First-principles data

Calculations on orthorhombic SrNbO₃(010)/hexagonal magnesium(0001), fit 2 with r²SCAN+rVV10 yield an ideal work of separation of 1.03 J m⁻², a shortest interatomic distance across the interface of 2.12 angstrom and a contact potential across the interface of -1.86 eV.
Calculations on tetragonal Mo₃B₂(100)/cubic tantalum nitride (100) with r²SCAN+rVV10 yield an ideal work of separation of 5.06 J m⁻², a shortest interatomic distance across the interface of 2.08 angstrom and a contact potential across the interface of 0.755 eV.